Calculated properties

Crystal & Space group & Case & Theory & Remark & Result \\
\hline
MgMnTe2 & P-3m1 & - & LDA & not the ground state; doubtful & lowest q = 0 optical phonon frequency ν$_{opt}$ (minus sign if imaginary) 97.29 cm⁻¹ \\
rhombohedral GaCuPCl & #160 & ε = +4.5% along [0001], all other strain components zero & PET-MAD-S 1.6 (machine-learned potential) & - & lowest q = 0 optical phonon frequency ν$_{opt}$ (minus sign if imaginary) 34.92 cm⁻¹ \\
hcp Ag & - & -1.5% (0001) biaxial strain & PBE & - & lowest q = 0 optical phonon frequency ν$_{opt}$ (minus sign if imaginary) 61.46 cm⁻¹ \\
L11 PdPt & - & (0001)-plane biaxial strain: -3%, cell clamped out of plane & PBEsol & - & lowest q = 0 optical phonon frequency ν$_{opt}$ (minus sign if imaginary) 108.0 cm⁻¹ \\
orthorhombic Ta$_{2}$S$_{5}$ & #65 & - & PBEsol & - & lowest q = 0 optical phonon frequency ν$_{opt}$ (minus sign if imaginary) -105.7 cm⁻¹ \\
cubic CuNi$_{2}$W & #225 & - & EAM (force field) & - & lowest q = 0 optical phonon frequency ν$_{opt}$ (minus sign if imaginary) 177.8 cm⁻¹ \\
rhombohedral GaInNAs & #160 & - & MACE-MPA-0 (machine-learned potential) & - & lowest q = 0 optical phonon frequency ν$_{opt}$ (minus sign if imaginary) 66.15 cm⁻¹ \\
W2Mo3 & Fmmm & - & PET-OMAD-S (machine-learned potential) & - & lowest q = 0 optical phonon frequency ν$_{opt}$ (minus sign if imaginary) 84.86 cm⁻¹ \\
cubic SnCs$_{2}$F$_{6}$ & #225 & - & PBEsol & - & lowest q = 0 optical phonon frequency ν$_{opt}$ (minus sign if imaginary) 31.50 cm⁻¹; average ε$_{∞}$ 2.134; isotropically averaged refractive index n(λ → ∞) 1.461; refractive index difference n$_{e}$ − n$_{o}$ 0.000 \\
orthorhombic PbCd$_{3}$Se$_{4}$ & #38 & - & PET-OMat-S (machine-learned potential) & - & lowest q = 0 optical phonon frequency ν$_{opt}$ (minus sign if imaginary) 21.72 cm⁻¹ \\
WS$_{2}$ & - & 2D sheet, ε$_{biax}$ = +1.5% in plane & PET-OMAD-S (machine-learned potential) & - & lowest q = 0 optical phonon frequency ν$_{opt}$ (minus sign if imaginary) 270.0 cm⁻¹ \\
Na3AgO & Pm-3m & -2.4% biaxial strain in the (001) plane, other dimensions held & MACE-MPA-0 (machine-learned potential) & - & lowest q = 0 optical phonon frequency ν$_{opt}$ (minus sign if imaginary) 79.63 cm⁻¹ \\